Calculated properties

Formula & Case & Theory & Remark & ³³S Fermi contact hyperfine coupling [MHz] & Dipolar part T of the ³³S hyperfine tensor (A∥ = A_iso + 2T) [MHz] \\
\hline
wurtzite AlN & Li substitutional on Al complexed with a S substitutional on N, charge +1, spin 1, about Cs symmetry, nucleus: S with 3 Al at 2.22 to 2.25 Å and 1 Li at 2.27 Å, part of the defect, 3.03 Å from the atom with the most spin & r2SCAN on HSE06 geometries & the isotropic part lacks core polarization & 30.4 & 5.07 \\